Calculated properties

## CsGeTaS$_5$ (No. 2)
G0W0 with spin-orbit coupling results
calculated band gap: 2.26 eV
measured: CsGeTaS5 (triclinic): band gap = 1.99 eV

## Ca$_{16}$RhSi$_7$O$_{32}$ (No. 1)
hybrid DFT (HSE06) results
calculated band gap: 2.53 eV

## 1T-Li$_2$MnO$_2$
DFT (r2SCAN) results
calculated band gap: 2.95 eV

## SnP2O6 (Pbca)
hybrid DFT (HSE06) results
calculated band gap: 4.87 eV

## CsCuZrSe$_3$ (cesium copper zirconium selenide) (No. 63)
hybrid DFT (HSE06) results
calculated band gap: 1.03 eV

## TlBiCu$_{16}$Hg$_6$Ge$_8$S$_{32}$ (No. 8), spin-restricted
r2SCANh results
calculated band gap: 1.23 eV

## Be$_2$Si$_2$AsP$_3$ (No. 5)
DD-r2SCANH with spin-orbit coupling results
calculated band gap: 1.78 eV

## Ag2HgGeSe2S2 (C2)
HSE06+D3 results
calculated band gap: 1.04 eV

## SiAsS (No. 2)
r2SCANh results
calculated band gap: 2.01 eV

## Zr$_3$SnO$_8$ (zirconium tin oxide) (No. 35), spin-restricted
DFT (r2SCAN) results
calculated band gap: 4.51 eV

## spinel CdAl$_2$O$_4$ (No. 227)
an optimally tuned hybrid with spin-orbit coupling results
calculated band gap: 5.70 eV

## Ca$_4$Al$_2$N (calcium aluminum nitride) (No. 141)
hybrid DFT (HSE06) results
calculated band gap: 0.00 eV